First-principles data

MS-PBEl predicts that ordered Zn0.25Hg0.75P2 in C2/m, No. 12 has a N(E) within ~0.4 eV of EF of 0.160 states/eV per atom.

PBEsol gives SnMoO4 in I41md, No. 109 a N(E) within ~0.4 eV of EF of 0.286 states/eV per atom, a spin polarisation in the vicinity of the Fermi level of 31.02 % and a maximum local spin moment of 1.583 Bohr magnetons.

AM05 predicts that Nb2CoAl4 in Cm (no spin) has a N(E) within ~0.4 eV of EF of 0.618 states/eV per atom.

HLE17 gives CuIF6 in P3m1, No. 156 a N(E) within ~0.4 eV of EF of 0.374 states/eV per atom.

r²SCAN gives BaSrMg2Ag2 in Fmm2 a N(E) within ~0.4 eV of EF of 0.618 states/eV per atom.

PBEsol predicts that Co6NiTa2Sn2 in P3m1, No. 156 has a N(E) within ~0.4 eV of EF of 1.105 states/eV per atom.

rev-vdW-DF2 predicts that VPt3Se6Te2 in P3m1, No. 156 (uniaxially strained by +1% along [11-20]) (remark: doubtful: the cells may differ in a second way, such as a distortion that only some of them made, so their differences needn't come from the stated change) has a N(E) within ~0.4 eV of EF of 0.477 states/eV per atom.

HISS predicts that MnGa2Al6 in P-62m, No. 189 (P-62m chemical order, 67% hetero-pairs) (remark: not the ground state; doubtful) has a N(E) within ~0.4 eV of EF of 0.241 states/eV per atom.

BEEF-vdW predicts that NiPtTe10 in C2/m, No. 12 has a N(E) within ~0.4 eV of EF of 0.424 states/eV per atom.

HSE06 predicts that Nb2Mn3Pt in P63/mmc, No. 194 has a N(E) within ~0.4 eV of EF of 0.566 states/eV per atom.

r²SCAN gives HfTa3SiC2 in Cmcm, No. 63 (fixed HfZr3SiC2 cell) a N(E) within ~0.4 eV of EF of 0.433 states/eV per atom.

vdW-DF-cx gives Ni5Al6 in Immm, No. 71 (+2% biaxial (001) strain at constant perpendicular cell length) a N(E) within ~0.4 eV of EF of 0.410 states/eV per atom.

HSE06 predicts that Y4Co2Sn5 in C2/m, No. 12 (under biaxial strain of +0.5% in the (010) plane) has a N(E) within ~0.4 eV of EF of 0.432 states/eV per atom, an E_strain of 0.568 meV atom⁻¹ and an average of the two in-plane principal stresses (tension taken as positive) of 0.737 GPa.

r²SCAN gives La2Co2NiPt in Pmma, No. 51 (Pmma chemical order, 0% hetero-pairs) a N(E) within ~0.4 eV of EF of 0.744 states/eV per atom, a spin polarisation in the vicinity of the Fermi level of -27.04 % and a maximum local spin moment of 1.670 Bohr magnetons.

PBEsol gives Ti4Ru2Fe4Ir2Zn3Ga in Fmm2, No. 42 (at 2 GPa) a N(E) within ~0.4 eV of EF of 0.907 states/eV per atom, a spin polarisation in the vicinity of the Fermi level of -56.53 % and a maximum local spin moment of 1.369 Bohr magnetons.

vdW-DF2 gives SnHfSe4 in P-42c, No. 112 a N(E) within ~0.4 eV of EF of 0.230 states/eV per atom.